Computed values

We ran r2SCAN on La4NCl5 [C2/m, no. 12] and found that its energy of the first peak relative to the first inflection point is 0.6 eV.
We ran r2SCAN on SrCu3Sn4O12 [Im-3, no. 204] and found that its energy of the first peak relative to the first inflection point is 0.4 eV.
We ran r2SCAN on CuNbO3F [P-1, no. 2] and found that its energy of the first peak relative to the first inflection point is 1.6 eV.
We ran r2SCAN on Y2CuO4 [Cmce, no. 64] and found that its energy of the first peak relative to the first inflection point is 0.5 eV.
We ran r2SCAN on YCu3O2(SeO3)2Cl [Pmmn, no. 59] and found that its energy of the first peak relative to the first inflection point is -1.2 eV.
We ran r2SCAN on Tb3CuO6 [P-1, no. 2] (element: O, hole: whole) and found that its energy of the first peak relative to the first inflection point is 0.4 eV.
When MnCr(PO4)2 [P21/m] is calculated with r2SCAN, the energy of the first peak relative to the first inflection point is 1.8 eV.
We ran r2SCAN on NiSO4 (nickel(II) sulfate) [Cmcm, no. 63] and found that its energy of the first peak relative to the first inflection point is 1.7 eV.
We ran r2SCAN on NOBr (nitrosyl bromide) [Pnma, no. 62] (element: N, hole: whole) and found that its energy of the first peak relative to the first inflection point is 0.4 eV.
When NiSb2O6 [P42/mnm] is calculated with r2SCAN, the energy of the first peak relative to the first inflection point is 0.6 eV.
When LiNiPO4 (lithium nickel phosphate) [Cmcm, no. 63] is calculated with r2SCAN, the energy of the first peak relative to the first inflection point is 0.4 eV.